## orthorhombic CaTiO3(001)/zinc-blende BeTe(110) heterostructure
r²SCAN+rVV10 with HSE06 band edges results
VBO (CaTiO3 relative to BeTe): -3.66 eV
CBO (CaTiO3 relative to BeTe): -2.12 eV

## half-Heusler YNiSb(110)/tetragonal ZrO2(100) heterostructure
r²SCAN+rVV10 with HSE06 band edges results
VBO (YNiSb relative to ZrO2): 4.05 eV
CBO (YNiSb relative to ZrO2): -1.25 eV

## orthorhombic CaZrO3(010)/tetragonal PbTiO3(100) heterostructure
r²SCAN+rVV10 with HSE06 band edges results
VBO (CaZrO3 relative to PbTiO3): -1.28 eV
CBO (CaZrO3 relative to PbTiO3): 1.49 eV

## tetragonal MgF2(100)/tetragonal Ba2SnO4(001) heterostructure
r²SCAN+rVV10 with HSE06 band edges results
VBO (MgF2 relative to Ba2SnO4): -4.52 eV
CBO (MgF2 relative to Ba2SnO4): 0.689 eV

## Fm-3m LiBr(100) on I-42d CaGeN2(001)
r²SCAN+rVV10 with HSE06 band edges results
VBO (LiBr relative to CaGeN2): -1.28 eV
CBO (LiBr relative to CaGeN2): 0.845 eV

## trigonal B2O3(01-11)/tetragonal PbTiO3(210) heterostructure
r²SCAN+rVV10 with HSE06 band edges results
VBO (B2O3 relative to PbTiO3): -1.62 eV
CBO (B2O3 relative to PbTiO3): 4.04 eV

## 4H-CdBr2(0001) [4H polytype]/olivine-type Ca2GeO4(101) heterostructure
r²SCAN+rVV10 with HSE06 band edges results
VBO (CdBr2 relative to Ca2GeO4): -2.22 eV
CBO (CdBr2 relative to Ca2GeO4): -3.78 eV

## Fm-3m Na2Te(111) on Pnma SrCaSi(100)
r²SCAN+rVV10 with HSE06 band edges results
VBO (Na2Te relative to SrCaSi): -2.07 eV
CBO (Na2Te relative to SrCaSi): -0.195 eV

## rhombohedral CdCl2(0001)/rhombohedral YOF(0001) heterostructure, fit 3
r²SCAN+rVV10 with HSE06 band edges results
VBO (CdCl2 relative to YOF): -1.18 eV
CBO (CdCl2 relative to YOF): -2.98 eV

## Ruddlesden-Popper Ba2ZrS4(110)/tetragonal Bi2O2Se(112) heterostructure
r²SCAN+rVV10 with HSE06 band edges results
VBO (Ba2ZrS4 relative to Bi2O2Se): -0.0649 eV
CBO (Ba2ZrS4 relative to Bi2O2Se): 0.349 eV

## Fm-3m CaO(100) on R-3m NaErS2(10-14)
r²SCAN+rVV10 with HSE06 band edges results
remark: 4f levels left out
VBO (CaO relative to NaErS2): -1.73 eV
CBO (CaO relative to NaErS2): 0.442 eV

## cubic Y2Ti2O7(110)/cubic CdS(110) heterostructure
r²SCAN+rVV10 with HSE06 band edges results
VBO (Y2Ti2O7 relative to CdS): -1.15 eV
CBO (Y2Ti2O7 relative to CdS): 1.24 eV

## cubic SrTiO3(110)/monoclinic LaTaO4(001) heterostructure, fit 2
r²SCAN+rVV10 with HSE06 band edges results
VBO (SrTiO3 relative to LaTaO4): -0.249 eV
CBO (SrTiO3 relative to LaTaO4): -1.91 eV

## fluorite CaF2(111)/rhombohedral RbDyO2(10-14) heterostructure
r²SCAN+rVV10 with HSE06 band edges results
remark: 4f levels left out
VBO (CaF2 relative to RbDyO2): -3.58 eV
CBO (CaF2 relative to RbDyO2): 0.872 eV

## P-3m1 SnS2(0001) on C2/c Nb2O5(001)
r²SCAN+rVV10 with HSE06 band edges results
VBO (SnS2 relative to Nb2O5): 1.59 eV
CBO (SnS2 relative to Nb2O5): -0.237 eV

## Pnma LaCrO3(001) on Pna21 CdP2(100)
r²SCAN+rVV10 with HSE06 band edges results
VBO (LaCrO3 relative to CdP2): -1.42 eV
CBO (LaCrO3 relative to CdP2): 0.867 eV

## P63/mmc BN(0001) on R-3m MgCN2(01-12)
r²SCAN+rVV10 with HSE06 band edges results
VBO (BN relative to MgCN2): -0.644 eV
CBO (BN relative to MgCN2): -0.153 eV

## R-3 MgPSe3(0001) on I-42d CuInSe2(101)
r²SCAN+rVV10 with HSE06 band edges results
VBO (MgPSe3 relative to CuInSe2): -1.09 eV
CBO (MgPSe3 relative to CuInSe2): 1.17 eV

## cubic KBr(100)/tetragonal Ca4As2O(001) heterostructure
r²SCAN+rVV10 with HSE06 band edges results
VBO (KBr relative to Ca4As2O): -3.22 eV
CBO (KBr relative to Ca4As2O): 0.433 eV

## cubic ZnS(110)/perovskite CaSnO3(100) heterostructure, fit 2
r²SCAN+rVV10 with HSE06 band edges results
VBO (ZnS relative to CaSnO3): 2.19 eV
CBO (ZnS relative to CaSnO3): 1.39 eV

## Cmcm CaSO4(100) on I41/amd ScVO4(100)
r²SCAN+rVV10 with HSE06 band edges results
VBO (CaSO4 relative to ScVO4): -0.485 eV
CBO (CaSO4 relative to ScVO4): 3.59 eV

## SiO2(101) [P41212]/monoclinic As2Te3(100) heterostructure
r²SCAN+rVV10 with HSE06 band edges results
VBO (SiO2 relative to As2Te3): -3.98 eV
CBO (SiO2 relative to As2Te3): 2.91 eV

## P63/mmc BN(0001) on R-3m NiCl2(0001), fit 2
r²SCAN+rVV10 with HSE06 band edges results
VBO (BN relative to NiCl2): 1.30 eV
CBO (BN relative to NiCl2): 2.58 eV

## Pnma SrZnO2(001) on P42/mnm TiO2(110)
r²SCAN+rVV10 with HSE06 band edges results
VBO (SrZnO2 relative to TiO2): -0.238 eV
CBO (SrZnO2 relative to TiO2): 0.243 eV